OsC$_{4}$O$_{4}$ in Ibam, orthorhombic
functional: r2SCAN+rVV10
theoretical band gap: 2.55 eV

Cr$_{4}$NbHf in F-43m, cubic
functional: PBEsol
density of states within about 0.2 eV of the Fermi level: 0.632 states/eV per atom

Al$_{3}$InN$_{2}$As$_{2}$ in P3m1, trigonal, at a pressure of 5 GPa
functional: HSE06
volume: 16.7 Å³ per atom

FeB in P-6m2, hexagonal, +2.25% equibiaxial strain in (11-20)
functional: LDA
lowest optical phonon at the zone centre (negative if imaginary): 557.9 cm⁻¹

BaO$_{2}$ in Cmcm, orthorhombic, uniaxial strain ∥ [010]: -2.4%
functional: HSE06+BSE
binding energy of the lowest direct exciton: 1.761 eV
refractive index at 589 nm with excitons: 1.901
measured: unstrained BaO2 (I4/mmm): refractive index 1.775 (at 589 nm, middle principal value)

PtZrHfS$_{6}$ in P3m1, trigonal, +0.75% equibiaxial strain in (0001)
functional: HSE06+D3(BJ)
theoretical smallest direct gap: 1.789 eV
energy relative to the unstrained cell: 1.434 meV/atom
mean in-plane stress, positive in tension: 1.518 GPa

CrB4 in Immm, +0.8% uniaxial strain along [100]
functional: r2SCAN
lowest optical phonon at the zone centre (negative if imaginary): 381.6 cm⁻¹

BaSrSe2O6 in R-3, under uniaxial strain of +1.5% in the [1-100] direction
functional: r2SCAN
lowest optical phonon at the zone centre (negative if imaginary): 73.94 cm⁻¹
mean electronic relative permittivity: 3.022
long-wavelength refractive index (mean over directions): 1.738

In$_{4}$HgSb$_{4}$S in R3m, rhombohedral
functional: r2SCAN
remark: without LO-TO splitting
top optical phonon: 299 cm⁻¹

Sn$_{3}$Rh$_{4}$Nb$_{4}$Sb in P-43m, cubic, same cell size and shape as Nb$_{4}$Rh$_{4}$Bi$_{3}$Sb
functional: SOGGA
density of states within about 0.4 eV of the Fermi level: 0.898 states/eV per atom

CdRb$_{2}$F$_{4}$ in I4/mmm, tetragonal, +1.6% equibiaxial strain in (001)
functional: SevenNet-0 (machine-learned potential)
volume: 20.9 Å³ per atom

GaIn$_{3}$Se$_{2}$S$_{2}$ in R3m, rhombohedral
functional: HSE06+D3(BJ)
remark: without LO-TO splitting
top optical phonon: 302 cm⁻¹

NbSi in Fm-3m, cubic
functional: LDA
remark: doubtful: it includes the strain energy of another functional's geometry
energy of formation: -0.25 eV per atom

Ta4AlW5 in P4/mmm, +1% biaxial strain in the (001) plane
functional: r2SCAN
theoretical band gap: 0.00 eV

Ta2CoRu5 in I4/mmm, at 1.5 GPa
functional: r2SCAN
change in volume: -0.508 %

CaLiN in P4$_{2}$/mmc, tetragonal
functional: PBEsol
elastic constant C13: 34.69 GPa
elastic constant C33: 124.0 GPa
elastic constant C44: 33.48 GPa
Poisson's ratio (Hill average): 0.258
longitudinal speed of sound in a polycrystal: 7.395 km/s
transverse speed of sound in a polycrystal: 4.224 km/s

Sr2OIBr in Ima2, +1.5% biaxial strain in the (100) plane
functional: r2SCAN
lowest optical phonon at the zone centre (negative if imaginary): 32.95 cm⁻¹
mean electronic relative permittivity: 3.340
long-wavelength refractive index (mean over directions): 1.828

Sc$_{2}$YLi$_{3}$S$_{3}$Te$_{3}$ in P31m, trigonal, -1.6% equibiaxial strain in (10-10)
functional: PBEsol
volume: 23.5 Å³ per atom

Ti$_{2}$HfC$_{3}$ in P-3m1, trigonal
functional: PBEsol
energy of formation: -0.61 eV per atom

Ge$_{2}$SiC in Pmm2, orthorhombic
functional: optPBE-vdW
remark: doubtful: the k-mesh, or the interpolation on it, may be too coarse
volume: 16.6 Å³ per atom

TiTlAuAg$_{2}$Te$_{4}$ in P-42m, tetragonal
functional: PBEsol
energy of formation: -0.23 eV per atom

AuLa$_{2}$Si in Amm2, orthorhombic
functional: SevenNet-0 (machine-learned potential)
shear modulus (Hill average): 15.40 GPa
Young's modulus (Hill average): 42.82 GPa
Poisson's ratio (Hill average): 0.390
longitudinal speed of sound in a polycrystal: 3.367 km/s
transverse speed of sound in a polycrystal: 1.429 km/s
elastic Debye temperature: 159.0 K

Y$_{4}$Ge$_{2}$N in I4/mmm, tetragonal
functional: r2SCAN+SOC
energy of formation: -1.17 eV per atom

BaB$_{2}$C$_{2}$ in I4/mcm, tetragonal
functional: PBEsol
volume: 13.0 Å³ per atom